First-principles data

| compound | space group | method | shear modulus [GPa] | elastic modulus [GPa] | Poisson's ratio (μ) | volumetric mass density [g/cm³] | bulk modulus [GPa] | universal anisotropy |
|---|---|---|---|---|---|---|---|---|
| LaY₂Co₂ | C2/c | r²SCAN | 16.2 | 42.9 | 0.33 | 6.06 | 38.2 | 2.6 |
| VMnRu2 | P4/mmm | r²SCAN | 101 | 264 | 0.30 | 9.43 | 220 | 0.17 |